Calculated properties

With r2SCAN, we obtain for GdYB₄C₄ [I422, No. 97] a maximum on-site magnetic moment of 6.96 μ_B, a magnetization of 0.80 T, a magnitude of the spin polarization at the Fermi level of 6 % and a min(E_non-FM) − E_FM of 1 meV per magnetic atom.

Calculations on CsMn₂F₅ [Pmmm, No. 47] with HSE06 yield a calculated band gap E_g of 4.9 eV.

Calculations on Na(O₂)₂ [C2/m, No. 12] with HSE06 yield a calculated E_g (direct) of 1.49 eV and a theoretical density of 2.07 g/cm³.

With r2SCAN+U, we obtain for Mn₂Cr₅O₁₂ [Cc, No. 9] a maximum on-site magnetic moment of 2.88 μ_B, a magnetization of 1.24 T and a min(E_non-FM) − E_FM of 16.9 meV per magnetic atom.